CdVN2 in R-3m by DFT-PBE → volume 11.2 Å³ per atom
MgSnO2 in P4mm by PBEsol+D3 (remark: doubtful: it includes the strain energy of another functional's geometry) → formation energy -1.82 eV per atom